{"formula": "trigonal As1 P1 Sr3", "sg": "P3m1, trigonal", "xc": "PET-OMAD-S (machine-learned potential)", "formation energy referenced to the P-3m1 phases of Sr₃P₂ and Sr₃As₂ [meV per atom]": 2.702}
{"formula": "monoclinic ordered Sr₃As₀.₅P₁.₅", "sg": "Cm, monoclinic", "xc": "HSE06", "remark": "doubtful: it includes the strain energy of another functional's geometry", "formation energy referenced to the P-3m1 phases of Sr₃P₂ and Sr₃As₂ [meV per atom]": 2.000}